[r²SCAN] CuAgAuZn (I4̄m2): field gradient Vzz (Cu) = -0.68 ×10²¹ V/m², field gradient's asymmetry (Cu) = 0.00, quadrupole coupling size (Cu) = 3.61 MHz, highest NQR line (Cu) = 1.80 MHz, field gradient Vzz (Ag) = 3.67 ×10²¹ V/m², field gradient's asymmetry (Ag) = 0.00
[r²SCAN] Pd₃Pt₄Sb (I4/mmm): field gradient Vzz (Sb) = -2.38 ×10²¹ V/m², field gradient's asymmetry (Sb) = 0.00, quadrupole coupling size (Sb) = 31.2 MHz, highest NQR line (Sb) = 9.36 MHz